Calculated properties

## MnAg3Se4 in I-42m, (100) surface, 14.6 Å film
DFT-r2SCAN results
surface energy σ: 0.24 J/m2

## zinc molybdenum nitride ZnMoN₂ in P6₃mc, #186, (112̄0) surface, 5.8 Å slab
DFT-HSE06 results
remark: doubtful: it includes the strain energy of another functional's geometry
surface energy σ: 2.63 J/m2

## Cr₂TeO₆, (001)-cut slab, ≈9 Å thick, O → S substitution at the outermost O sites
HSE12s results
maximum local spin moment: 2.600 μB

## titanium molybdenum silicide TiMoSi₄ in C2/m, #12, (001) surface, 14.1 Å slab
HSE03 results
density of states within about 0.2 eV of the Fermi energy: 0.426 states/eV per atom

## PbSnO₃ (lead metastannate) in R3̄, #148, Sb_Sn, sublattice concentration 1/8
DFT-HSE06 results
remark: doubtful: it includes the strain energy of another functional's geometry
substitution energy: 2.48 eV

## intermetallic Ta₂CrFeRu₂ in C2/m, #12
DFT-PBEsol results
remark: doubtful: the cell and its end members may not have kept one structure
mixing enthalpy with respect to R3̄m Ta₂CrFe₃ and R3̄m Ta₂CrRu₃: -5.273 meV/atom

## intermetallic ScTiAg₄(110) slab in P4/mmm, #123, 9.7 Å slab
DFT-HSE06 results
workfunction: 3.94 eV

## cobalt palladium copper oxide CoPd₂CuO in P4/mmm, #123
PBEsol+SOC results
density of states within about 0.4 eV of the Fermi energy: 0.880 states/eV per atom
maximum local spin moment: 1.259 μB
maximum absolute m_orb over all atomic sites: 0.125 μB

## intermetallic TiAu₂Zn₂(001) slab in Cmcm, #63, 8.6 Å slab
r2SCAN+SOC results
density of states within about 0.2 eV of the Fermi energy: 0.588 states/eV per atom

## scandium ruthenium silicide ScRuSi in P6̄2m, #189, (101̄0) surface, 17.8 Å slab
HISS+SOC results
remark: doubtful
workfunction: 4.10 eV

## intermetallic TaMo(110) slab in Pmmm, #47, 11.7 Å slab
DFT (LDA) results
calculated band gap: 0.00 eV

## Pb₄SnSe₂Te₃ in Imm2, #44
PET-OMat-S (machine-learned potential) results
formation enthalpy: -0.44 eV/atom

## intermetallic NbVFe₂ in P4/mmm, #123
DFT-r2SCAN results
remark: doubtful
density of states within about 0.4 eV of the Fermi energy: 0.818 states/eV per atom
DOS spin polarization near EF: 17.07 %
maximum local spin moment: 2.296 μB

## yttrium chromium carbide Y₂Cr₂C₃ in C2/m, #12
DFT-PBEsol results
formation enthalpy: -0.39 eV/atom

## rubidium sodium rhodium fluoride Rb₂NaRhF₆ in Fm3̄m, #225, (110) surface, 6.0 Å slab
r2SCAN+D3(BJ) results
valence band maximum below the vacuum level: 5.32 eV

## tantalum titanium vanadium carbide Ta₃TiV₂C₆ in P3m1, #156
BLYP results
density of states within about 0.4 eV of the Fermi energy: 0.425 states/eV per atom

## L21 TiCo₂Al, Cd_Al, sublattice concentration 1/8
DFT-PBEsol results
density of states within about 0.4 eV of the Fermi energy: 0.587 states/eV per atom
DOS spin polarization near EF: 36.89 %
net spin magnetisation per cell: 6.718 μB
maximum local spin moment: 0.526 μB

## stannite-type Cu₂HgSiTe₄
PBEsol0 results
calculated maximum gap around the Fermi energy: 1.493 eV
calculated occupied-unoccupied gap: 1.493 eV

## YRuPbSi in P21/m
DFT-r2SCAN results
density of states within about 0.4 eV of the Fermi energy: 0.352 states/eV per atom

## Pd (palladium) in Fm3̄m, #225
r2SCAN+SOC results
density of states within about 0.4 eV of the Fermi energy: 1.742 states/eV per atom

## ordered CdSn₀.₅Si₀.₅P₂ in Ama2, #40
DFT-PBEsol results
formation enthalpy: -0.10 eV/atom

## intermetallic Au₃Cu₂ in C2/m, #12
r2SCAN+SOC results
remark: doubtful: it includes the strain energy of another functional's geometry
formation enthalpy: -0.04 eV/atom

## iridium rhodium zinc silicide IrRhZnSi in F4̄3m, #216, neutral Zn_Si, 64-atom cell, chemical potentials of the pure elements
AM05 results
remark: doubtful: it includes the strain energy of another functional's geometry
E_f: -0.03 eV

## Al4P3As in P3m1
PET-OMat-S+D3(BJ) (machine-learned potential) results
K0: 85 GPa

## lead bismuth tin oxide PbBi₂SnO₆ in R3̄, #148, neutral Sn_Bi, 40-atom cell, chemical potentials of the pure elements
DFT-r2SCAN results
remark: doubtful: the cells may differ in a second way, such as a distortion that only some of them made, so their differences needn't come from the stated change
E_f: -0.07 eV

## barium rhodium bismuth oxide BaRhBiO₆ in P312, #149, (112̄0) surface, 10.8 Å slab
DFT-HSE06 results
valence band maximum below the vacuum level: 6.71 eV

## Y2Cu2Ga in Immm, (100) surface, 6.2 Å film
DFT-HSE06 results
density of states within about 0.2 eV of the Fermi energy: 0.631 states/eV per atom

## intermetallic Nb₁₅In in Pm3̄m, #221, neutral Nᵢ, Nb-rich environment, 32 atoms per supercell
SevenNet-0 (machine-learned potential) results
E_f: -2.01 eV

## LaTaO₄ (lanthanum tantalate) in Cmc2₁, #36, Cu_Ta, sublattice concentration 1/4
PET-OMat-S (machine-learned potential) results
substitution energy: 11.57 eV

## intermetallic Y₄PtCu₃ in Pmm2, #25
DFT (LDA) results
density of states within about 0.4 eV of the Fermi energy: 0.778 states/eV per atom

## hafnium titanium tungsten carbide Hf₃Ti₂W₃C₄ in P3m1, #156, neutral Ti_W (site 1 of 3), 48-atom supercell
SG4 results
density of states within about 0.4 eV of the Fermi energy: 0.736 states/eV per atom

## hafnium nickel silicide HfNi₂Si₂ in I4/mmm, #139, Ta_Hf, sublattice concentration 1/9
optPBE-vdW results
density of states within about 0.4 eV of the Fermi energy: 0.544 states/eV per atom